{"compound": "BaTiAs2", "space_group": "Cccm", "method": "DFT (r2SCAN)", "volumetric mass density [g/cm³]": 4.73, "E_coh [eV per atom]": 4.16, "DOS(EF) [per eV per atom]": 0.053}
{"compound": "barium yttrium copper oxide BaYCuO3", "space_group": "P2/c", "method": "DFT (r2SCAN)", "net magnetization [μB/atom]": 0.0}